DFT results

According to PET-OMat-S+D3(BJ) (machine-learned potential), Na2PtI6 in R-3 (-3% uniaxial strain along [11-20]) has a lowest optical phonon at the zone centre (negative if imaginary) of 37.25 cm⁻¹. At the SevenNet-l3i5 (machine-learned potential) level, ScHfPtPd in F-43m shows a lowest optical phonon at the zone centre (negative if imaginary) of -73.54 cm⁻¹. At the DFT-PBEsol level, L21 Fe2MnGa in Fm-3m (remark: not the ground state) shows a lowest optical phonon at the zone centre (negative if imaginary) of 232.9 cm⁻¹. According to DFT-HSE06, Mn2CoGe in F-43m (remark: doubtful: the run may have ended in a false, metastable or unconverged electronic or spin state) has a lowest optical phonon at the zone centre (negative if imaginary) of 147.9 cm⁻¹. At the rVV10 level, monoclinic NiSr2I6 in C2/m shows a lowest optical phonon at the zone centre (negative if imaginary) of -32.90 cm⁻¹. According to DFT-PBEsol, Ge2Sn2S3Se in R3m (+3.38% shear strain between [1-100] and [0001]) has a lowest optical phonon at the zone centre (negative if imaginary) of 33.40 cm⁻¹. At the DFT-r2SCAN level, tetragonal Fe2SrC2 in I4/mmm shows a lowest optical phonon at the zone centre (negative if imaginary) of 108.4 cm⁻¹. According to HSE06+D3(BJ), AgAuS2 in C2/m (+2% uniaxial strain along [100], other dimensions held) has a lowest optical phonon at the zone centre (negative if imaginary) of 37.62 cm⁻¹. At the PET-OMat-S (machine-learned potential) level, chalcopyrite CGSe in I-42d ((100) biaxial strain, ε = -0.5%) shows a lowest optical phonon at the zone centre (negative if imaginary) of 57.72 cm⁻¹. According to DFT-PBEsol, SrBi2HfO6 in R3 (at 6 GPa) has a lowest optical phonon at the zone centre (negative if imaginary) of 93.93 cm⁻¹. According to MACE-MPA-0 (machine-learned potential), rhombohedral GaZnAuSr in R3m has a lowest optical phonon at the zone centre (negative if imaginary) of 49.74 cm⁻¹. According to DFT (LDA), 1T-palladium diselenide has a lowest optical phonon at the zone centre (negative if imaginary) of 117.0 cm⁻¹.